Crystal & Functional & Result \\
\hline
ML MoSSe (S side down) on an IrO$_{2}$(110) electrode & r2SCAN+rVV10 & energy per unit area to separate the interface into unrelaxed slabs 0.449 J m⁻²; interlayer distance 2.29 Å; contact work function 6.06 eV; change in E$_{vac}$ after adding the 2D layer -1.20 eV \\
bilayer with MgI$_{2}$ on top of MoTe$_{2}$ & HSE06 with r2SCAN's spin-orbit shift & theoretical band gap E$_{g}$ of the bottom layer 1.37 eV; theoretical band gap E$_{g}$ of the top layer 4.25 eV \\
cubic BaSnO$_{3}$(100) on tetragonal LaOBr(001) & r2SCAN+rVV10 with HSE06 band edges & barrier height for holes going from the film to the substrate 1.87 eV; barrier height for electrons going from the substrate to the film -0.574 eV \\
hexagonal NbSe$_{2}$(0001) grown on antifluorite Ir$_{2}$P(111) & r2SCAN+rVV10 & work per unit area to separate the interface into two free surfaces 1.53 J m⁻²; minimum distance across the interface d$_{min}$ 2.48 Å; ΔΦ (film relative to the substrate) 0.664 eV \\